Calculated properties

Bi2WO6 (Aea2) was studied in PBEsol, where its theoretical bandgap energy equals 1.76 eV.